Calculated properties

* hexagonal TiVWN3 (space group P-6, #174): MS-B86bl enthalpy of formation -0.95 eV per atom
* rhombohedral Ag2Zn3 (space group R-3m, #166): r2SCAN+D3(BJ) density of states within about 0.2 eV of the Fermi energy 0.211 states/eV per atom